formula, method, remark, "E_m of the Ta–vacancy complex on Ru sites, ∥ [1-210] [eV]", "E_m of the Ta–vacancy complex on Ru sites, ∥ [30-3-2] [eV]"
Ta grain-boundary diffusion in the (10-13)[1-210] symmetric tilt GB of HCP Ru, PBEsol, the same calculation in r2SCAN missed its lab check, 1.55, 3.23